Simulation summary

formula & space group & functional & nearest neighbours (Pd–Pd) [Å] & nearest neighbours (Ca–Pd) [Å] \\
\hline
Ca₂Pd₃ & Immm & r2SCAN & 2.65 & 2.91 \\